Computed values

DD-PBE0 gives MgHN in Ama2 a theoretical direct gap Eg,dir of 4.708 eV.
r2SCAN gives CsPbCl3 in I4/mcm (on the lattice of CsPbBr3) a theoretical direct gap Eg,dir of 2.868 eV.